Computed values

Formula  Case  Functional  Remark  κL (300 K, boundary MFP 20 nm) [W/(m·K)]  κL (300 K, boundary MFP 100 nm) [W/(m·K)]  κL (300 K, boundary MFP 1000 nm) [W/(m·K)]
beta-trisilicon tetranitride  Zn_i defect, q = +2, defect density 1×10²⁰ cm⁻³, without phonon-carrier scattering, orientational average  r2SCAN + T-matrix and Boltzmann transport  this method missed its lab check on dopants that give free carriers; the defect's scattering is probably a little low; this method makes the pure crystal's conductivity far too high; rough, as an atom is too loosely held to be harmonic  21.8  49.7  90.7